{"formula": "CaRu2Ge2", "sg": "I4/mmm", "xc": "r2SCAN", "shear modulus [GPa]": 56, "Young's modulus [GPa]": 144}
{"formula": "Sr5Sn3", "sg": "I4/mcm", "xc": "r2SCAN", "shear modulus [GPa]": 21, "Young's modulus [GPa]": 50}
{"formula": "Cs2S2O6", "sg": "P63mc", "measured": "Cs2S2O6 (hexagonal): shear modulus = 7.66 GPa (293 K, Hill average of single-crystal constants, optical)", "xc": "r2SCAN", "shear modulus [GPa]": 8, "Young's modulus [GPa]": 21}
{"formula": "RbBiSiS4", "sg": "P21/c", "xc": "r2SCAN", "shear modulus [GPa]": 13, "Young's modulus [GPa]": 31}
{"formula": "VW2B4", "sg": "Immm", "xc": "r2SCAN", "shear modulus [GPa]": 220, "Young's modulus [GPa]": 538}
{"formula": "Mg5Pd2In4", "sg": "P21/c", "xc": "r2SCAN", "shear modulus [GPa]": 27, "Young's modulus [GPa]": 70}
{"formula": "Y2In", "sg": "P63/mmc", "xc": "r2SCAN", "shear modulus [GPa]": 30, "Young's modulus [GPa]": 76}
{"formula": "Sr3ZnO4", "sg": "R-3c", "xc": "r2SCAN", "shear modulus [GPa]": 49, "Young's modulus [GPa]": 124}
{"formula": "Y2TiN3", "sg": "I4/mmm", "xc": "r2SCAN", "shear modulus [GPa]": 137, "Young's modulus [GPa]": 327}
{"formula": "ZnSc2O2", "sg": "I4/mmm", "xc": "r2SCAN", "shear modulus [GPa]": 43, "Young's modulus [GPa]": 112}
{"formula": "LiAg3O2", "sg": "Ibam", "xc": "r2SCAN", "shear modulus [GPa]": 21, "Young's modulus [GPa]": 59}
{"formula": "Zr5Cd3", "sg": "P4/mmm", "xc": "r2SCAN", "shear modulus [GPa]": 37, "Young's modulus [GPa]": 97}
{"formula": "Sn3Te2Se", "sg": "P-3m1", "xc": "r2SCAN+rVV10", "shear modulus [GPa]": 32, "Young's modulus [GPa]": 79}
{"formula": "BaTiSi3O9", "sg": "P-6c2", "xc": "r2SCAN", "shear modulus [GPa]": 62, "Young's modulus [GPa]": 158}
{"formula": "Y3Bi2Te", "sg": "Immm", "xc": "r2SCAN", "shear modulus [GPa]": 36, "Young's modulus [GPa]": 91}
{"formula": "CdSnO3", "sg": "Pnma", "xc": "r2SCAN", "shear modulus [GPa]": 83, "Young's modulus [GPa]": 216}
{"formula": "MgPd", "sg": "P4/mmm", "xc": "r2SCAN", "shear modulus [GPa]": 36, "Young's modulus [GPa]": 96}
{"formula": "LaNi2Rh3", "sg": "P6/mmm", "xc": "r2SCAN", "shear modulus [GPa]": 74, "Young's modulus [GPa]": 194}
{"formula": "CrB-type YSi", "xc": "r2SCAN", "shear modulus [GPa]": 70, "Young's modulus [GPa]": 168}
{"formula": "Sr2Pd", "sg": "Pnma", "xc": "r2SCAN+rVV10", "shear modulus [GPa]": 10, "Young's modulus [GPa]": 28}
{"formula": "Mg4Au2In5", "sg": "P2/m", "xc": "r2SCAN", "shear modulus [GPa]": 23, "Young's modulus [GPa]": 60}
{"formula": "YScZn", "sg": "Pnma", "xc": "r2SCAN+rVV10", "shear modulus [GPa]": 40, "Young's modulus [GPa]": 99}
{"formula": "L12 FePt3", "xc": "r2SCAN", "shear modulus [GPa]": 96, "Young's modulus [GPa]": 254}
{"formula": "Ga2BiP", "sg": "I-42d", "xc": "r2SCAN", "shear modulus [GPa]": 39, "Young's modulus [GPa]": 96}